Computed values

Task: estimate the BEEF-vdW result for HfPt2Se3Te3 (P3m1).
Answer: formation energy -0.48 eV/atom

Task: estimate the PET-MAD-S 1.6 (machine-learned potential) result for In5GaP5Bi (Pmm2).
Answer: volume 26.5 Å³/atom

Q: What does SevenNet-l3i5 (machine-learned potential) give for GeSnSTe (C2/m) (remark: without LO-TO splitting)?
A: The highest zone-center phonon frequency is 176 cm-1.

Q: What does PBEsol+D3 give for RbLiTeI6 (P312) (remark: doubtful: it relaxed to a cell whose proportions differ from the given one's by over 8%)?
A: The volume is 40.7 Å³/atom.